DFT results

Within r2SCAN, tetragonal tantalum germanide Ta5Ge3 [I4/mcm] is found to have a spin polarization of the current (negative for minority spin) of 0.0 %, a minimum plasma frequency over all directions of 2.27 eV, an intraband plasma frequency maximised over crystal directions of 2.87 eV, a ρλ figure of merit of 27.5 10⁻¹⁶ Ω m², a ρ0λ along the optimal transport axis of 23.7 10⁻¹⁶ Ω m² and a resistivity scaling figure of merit ρ0 × λ (worst axis) of 29.9 10⁻¹⁶ Ω m².
Within PBE, Y2MgZn2 [Cmmm] is found to have a spin polarization of the current (negative for minority spin) of 0.0 %.
trigonal sodium copper sulfide NaCu2S2 [P-3m1] was studied in r²SCAN+rVV10, where its spin polarization of the current (negative for minority spin) equals 0.0 %, its rms group velocity of electrons at the Fermi energy equals 2.87 10⁵ m/s, its minimum plasma frequency over all directions equals 1.50 eV, its ρλ figure of merit equals 18.2 10⁻¹⁶ Ω m², its ρ0λ along the optimal transport axis equals 13.5 10⁻¹⁶ Ω m² and its resistivity scaling figure of merit ρ0 × λ (worst axis) equals 62.3 10⁻¹⁶ Ω m².
Within r2SCAN, La5Ru2 [C2/c] is found to have a spin polarization of the current (negative for minority spin) of 0.0 %, a minimum plasma frequency over all directions of 1.75 eV, an intraband plasma frequency maximised over crystal directions of 2.17 eV, a ρλ figure of merit of 30.8 10⁻¹⁶ Ω m², a ρ0λ along the optimal transport axis of 25.9 10⁻¹⁶ Ω m² and a resistivity scaling figure of merit ρ0 × λ (worst axis) of 34.8 10⁻¹⁶ Ω m².
hexagonal Zr-Ni-Al compound ZrNiAl [P-62m] was studied in r2SCAN, where its spin polarization of the current (negative for minority spin) equals 0.0 %, its minimum plasma frequency over all directions equals 1.12 eV, its intraband plasma frequency maximised over crystal directions equals 4.66 eV, its ρλ figure of merit equals 24.7 10⁻¹⁶ Ω m², its ρ0λ along the optimal transport axis equals 9.4 10⁻¹⁶ Ω m² and its resistivity scaling figure of merit ρ0 × λ (worst axis) equals 130.8 10⁻¹⁶ Ω m².
hexagonal cesium technetium germanide Cs2Tc3Ge3 [P-6m2] was studied in r²SCAN+rVV10, where its spin polarization of the current (negative for minority spin) equals 0.0 %, its rms group velocity of electrons at the Fermi energy equals 2.09 10⁵ m/s, its minimum plasma frequency over all directions equals 0.52 eV, its ρλ figure of merit equals 32.8 10⁻¹⁶ Ω m², its ρ0λ along the optimal transport axis equals 12.2 10⁻¹⁶ Ω m² and its resistivity scaling figure of merit ρ0 × λ (worst axis) equals 220.1 10⁻¹⁶ Ω m².
B20 CoSi [P2_13] was studied in r2SCAN, where its spin polarization of the current (negative for minority spin) equals 0.0 %.
Within r²SCAN+rVV10, Li4Ag2PbSi [R-3m] is found to have a spin polarization of the current (negative for minority spin) of 0.0 %, an rms group velocity of electrons at the Fermi energy of 9.31 10⁵ m/s, a minimum plasma frequency over all directions of 2.34 eV, a ρλ figure of merit of 23.3 10⁻¹⁶ Ω m², a ρ0λ along the optimal transport axis of 17.2 10⁻¹⁶ Ω m² and a resistivity scaling figure of merit ρ0 × λ (worst axis) of 81.6 10⁻¹⁶ Ω m².
hexagonal lithium lanthanum iodide LiLaI2 [P-6m2] was studied in r²SCAN+rVV10, where its spin polarization of the current (negative for minority spin) equals 0.0 %.
monoclinic Sr2BaGe2N2 [P2_1/m] was studied in r²SCAN+rVV10, where its spin polarization of the current (negative for minority spin) equals 0.0 %, its rms group velocity of electrons at the Fermi energy equals 5.08 10⁵ m/s, its minimum plasma frequency over all directions equals 0.57 eV, its ρλ figure of merit equals 52.3 10⁻¹⁶ Ω m², its ρ0λ along the optimal transport axis equals 18.5 10⁻¹⁶ Ω m² and its resistivity scaling figure of merit ρ0 × λ (worst axis) equals 759.9 10⁻¹⁶ Ω m².
orthorhombic tungsten nickel boride W3NiB3 [Cmcm] was studied in r2SCAN, where its spin polarization of the current (negative for minority spin) equals 0.0 %, its minimum plasma frequency over all directions equals 3.86 eV, its intraband plasma frequency maximised over crystal directions equals 4.39 eV, its ρλ figure of merit equals 14.9 10⁻¹⁶ Ω m², its ρ0λ along the optimal transport axis equals 13.4 10⁻¹⁶ Ω m² and its resistivity scaling figure of merit ρ0 × λ (worst axis) equals 16.1 10⁻¹⁶ Ω m².
Within r2SCAN, tetragonal zirconium arsenide Zr3As [I-4] is found to have a spin polarization of the current (negative for minority spin) of 0.0 %, a minimum plasma frequency over all directions of 1.35 eV, an intraband plasma frequency maximised over crystal directions of 1.71 eV, a ρλ figure of merit of 45.0 10⁻¹⁶ Ω m², a ρ0λ along the optimal transport axis of 34.0 10⁻¹⁶ Ω m² and a resistivity scaling figure of merit ρ0 × λ (worst axis) of 53.7 10⁻¹⁶ Ω m².
Within r²SCAN+rVV10, CoHf2Te2 [P63/mmc] is found to have a spin polarization of the current (negative for minority spin) of -1 %, an rms group velocity of electrons at the Fermi energy of 3.07 10⁵ m/s, a minimum plasma frequency over all directions of 1.86 eV, a ρλ figure of merit of 29.3 10⁻¹⁶ Ω m², a ρ0λ along the optimal transport axis of 24.2 10⁻¹⁶ Ω m² and a resistivity scaling figure of merit ρ0 × λ (worst axis) of 51.0 10⁻¹⁶ Ω m².
Within r²SCAN+rVV10, hexagonal copper phosphide Cu3P [P6_3/mmc] is found to have a spin polarization of the current (negative for minority spin) of 0.0 %, an rms group velocity of electrons at the Fermi energy of 6.99 10⁵ m/s, a minimum plasma frequency over all directions of 2.33 eV, a ρλ figure of merit of 51.9 10⁻¹⁶ Ω m², a ρ0λ along the optimal transport axis of 43.6 10⁻¹⁶ Ω m² and a resistivity scaling figure of merit ρ0 × λ (worst axis) of 84.4 10⁻¹⁶ Ω m².
Within r2SCAN, CsGa7 [R-3m] is found to have a spin polarization of the current (negative for minority spin) of 0.0 %, a minimum plasma frequency over all directions of 0.96 eV, an intraband plasma frequency maximised over crystal directions of 3.04 eV, a ρλ figure of merit of 49.6 10⁻¹⁶ Ω m², a ρ0λ along the optimal transport axis of 35.9 10⁻¹⁶ Ω m² and a resistivity scaling figure of merit ρ0 × λ (worst axis) of 213.2 10⁻¹⁶ Ω m².
Within r2SCAN, tetragonal Y-Pd-Al compound YPd5Al2 [I4/mmm] is found to have a spin polarization of the current (negative for minority spin) of 0.0 %, a minimum plasma frequency over all directions of 3.20 eV, an intraband plasma frequency maximised over crystal directions of 4.48 eV, a ρλ figure of merit of 20.9 10⁻¹⁶ Ω m², a ρ0λ along the optimal transport axis of 17.4 10⁻¹⁶ Ω m² and a resistivity scaling figure of merit ρ0 × λ (worst axis) of 35.0 10⁻¹⁶ Ω m².
Within r²SCAN+rVV10, WReTe2 [P-4m2] is found to have a spin polarization of the current (negative for minority spin) of -4 %, an rms group velocity of electrons at the Fermi energy of 4.06 10⁵ m/s, a minimum plasma frequency over all directions of 0.74 eV, a ρλ figure of merit of 23.1 10⁻¹⁶ Ω m², a ρ0λ along the optimal transport axis of 15.9 10⁻¹⁶ Ω m² and a resistivity scaling figure of merit ρ0 × λ (worst axis) of 257.1 10⁻¹⁶ Ω m².
orthorhombic strontium thallium nitride Sr2TlN [Cmcm] was studied in r²SCAN+rVV10, where its spin polarization of the current (negative for minority spin) equals 0.0 %, its rms group velocity of electrons at the Fermi energy equals 4.33 10⁵ m/s, its minimum plasma frequency over all directions equals 0.83 eV, its ρλ figure of merit equals 30.7 10⁻¹⁶ Ω m², its ρ0λ along the optimal transport axis equals 16.2 10⁻¹⁶ Ω m² and its resistivity scaling figure of merit ρ0 × λ (worst axis) equals 225.2 10⁻¹⁶ Ω m².
Within r2SCAN, cubic Sc-Pd-Ga compound ScPd2Ga [Fm-3m] is found to have a spin polarization of the current (negative for minority spin) of 0.0 %, a minimum plasma frequency over all directions of 6.01 eV, an intraband plasma frequency maximised over crystal directions of 6.01 eV, a ρλ figure of merit of 9.5 10⁻¹⁶ Ω m², a ρ0λ along the optimal transport axis of 9.5 10⁻¹⁶ Ω m² and a resistivity scaling figure of merit ρ0 × λ (worst axis) of 9.5 10⁻¹⁶ Ω m².
Within r²SCAN+rVV10, rhombohedral palladium gallium oxide PdGaO2 [R-3m] is found to have a spin polarization of the current (negative for minority spin) of 0.0 %, an rms group velocity of electrons at the Fermi energy of 7.54 10⁵ m/s, a minimum plasma frequency over all directions of 1.08 eV, a ρλ figure of merit of 24.5 10⁻¹⁶ Ω m², a ρ0λ along the optimal transport axis of 16.7 10⁻¹⁶ Ω m² and a resistivity scaling figure of merit ρ0 × λ (worst axis) of 319.3 10⁻¹⁶ Ω m².
hexagonal Pt-Hg-In compound Pt6HgIn5 [P-62m] was studied in r²SCAN+rVV10, where its spin polarization of the current (negative for minority spin) equals 0.0 %, its rms group velocity of electrons at the Fermi energy equals 10.17 10⁵ m/s, its minimum plasma frequency over all directions equals 5.71 eV, its ρλ figure of merit equals 13.3 10⁻¹⁶ Ω m², its ρ0λ along the optimal transport axis equals 12.7 10⁻¹⁶ Ω m² and its resistivity scaling figure of merit ρ0 × λ (worst axis) equals 14.8 10⁻¹⁶ Ω m².
monoclinic palladium thorium telluride PdTh2Te6 [C2/m] was studied in r²SCAN+rVV10, where its spin polarization of the current (negative for minority spin) equals 0.0 %, its rms group velocity of electrons at the Fermi energy equals 4.35 10⁵ m/s, its minimum plasma frequency over all directions equals 0.65 eV, its ρλ figure of merit equals 42.0 10⁻¹⁶ Ω m², its ρ0λ along the optimal transport axis equals 16.5 10⁻¹⁶ Ω m² and its resistivity scaling figure of merit ρ0 × λ (worst axis) equals 259.1 10⁻¹⁶ Ω m².
Within r2SCAN, rhombohedral Mo6AgSe2S6 [R-3] is found to have a spin polarization of the current (negative for minority spin) of 0.0 %, a minimum plasma frequency over all directions of 1.62 eV, an intraband plasma frequency maximised over crystal directions of 1.95 eV, a ρλ figure of merit of 35.9 10⁻¹⁶ Ω m², a ρ0λ along the optimal transport axis of 30.5 10⁻¹⁶ Ω m² and a resistivity scaling figure of merit ρ0 × λ (worst axis) of 39.4 10⁻¹⁶ Ω m².
Within r2SCAN, tetragonal Sc2BC2 [I4/mmm] is found to have a spin polarization of the current (negative for minority spin) of 0.0 %.
Within r2SCAN, hexagonal barium nickel hydride BaNi2H6 [P6/mmm] is found to have a spin polarization of the current (negative for minority spin) of 0.0 %, a minimum plasma frequency over all directions of 2.18 eV, an intraband plasma frequency maximised over crystal directions of 2.77 eV, a ρλ figure of merit of 24.3 10⁻¹⁶ Ω m², a ρ0λ along the optimal transport axis of 21.6 10⁻¹⁶ Ω m² and a resistivity scaling figure of merit ρ0 × λ (worst axis) of 32.5 10⁻¹⁶ Ω m².
Within r²SCAN+rVV10, triclinic sodium tungsten selenide NaW3Se9 [P1] is found to have a spin polarization of the current (negative for minority spin) of 0.0 %, an rms group velocity of electrons at the Fermi energy of 6.25 10⁵ m/s, a minimum plasma frequency over all directions of 0.24 eV, a ρλ figure of merit of 102.7 10⁻¹⁶ Ω m², a ρ0λ along the optimal transport axis of 35.4 10⁻¹⁶ Ω m² and a Drude plasma energy (maximum over directions) of 2.95 eV.
trigonal niobium rhodium boride NbRh2B2 [P3_1] was studied in r2SCAN, where its spin polarization of the current (negative for minority spin) equals 0.0 %, its minimum plasma frequency over all directions equals 1.77 eV, its intraband plasma frequency maximised over crystal directions equals 1.83 eV, its ρλ figure of merit equals 29.2 10⁻¹⁶ Ω m², its ρ0λ along the optimal transport axis equals 28.6 10⁻¹⁶ Ω m² and its resistivity scaling figure of merit ρ0 × λ (worst axis) equals 30.5 10⁻¹⁶ Ω m².
LuCoC2 [Amm2] was studied in r²SCAN+rVV10, where its spin polarization of the current (negative for minority spin) equals 0.0 %, its rms group velocity of electrons at the Fermi energy equals 2.75 10⁵ m/s, its minimum plasma frequency over all directions equals 2.09 eV, its ρλ figure of merit equals 20.9 10⁻¹⁶ Ω m², its ρ0λ along the optimal transport axis equals 13.4 10⁻¹⁶ Ω m² and its resistivity scaling figure of merit ρ0 × λ (worst axis) equals 32.0 10⁻¹⁶ Ω m².
Within r2SCAN, tetragonal Zr-Rh-Pd compound Zr4RhPd [I422] is found to have a spin polarization of the current (negative for minority spin) of 0.0 %.
Within r²SCAN+rVV10, hexagonal calcium platinum germanide Ca2PtGe3 [P6/mmm] is found to have a spin polarization of the current (negative for minority spin) of 0.0 %, an rms group velocity of electrons at the Fermi energy of 6.11 10⁵ m/s, a minimum plasma frequency over all directions of 2.82 eV, a ρλ figure of merit of 31.1 10⁻¹⁶ Ω m², a ρ0λ along the optimal transport axis of 19.9 10⁻¹⁶ Ω m² and a resistivity scaling figure of merit ρ0 × λ (worst axis) of 43.2 10⁻¹⁶ Ω m².
orthorhombic lanthanum iridium mercury carbide La3Ir2HgC2 [Pmmm] was studied in r²SCAN+rVV10, where its spin polarization of the current (negative for minority spin) equals 0.0 %, its rms group velocity of electrons at the Fermi energy equals 6.42 10⁵ m/s, its minimum plasma frequency over all directions equals 2.65 eV, its ρλ figure of merit equals 17.3 10⁻¹⁶ Ω m², its ρ0λ along the optimal transport axis equals 11.2 10⁻¹⁶ Ω m² and its resistivity scaling figure of merit ρ0 × λ (worst axis) equals 45.1 10⁻¹⁶ Ω m².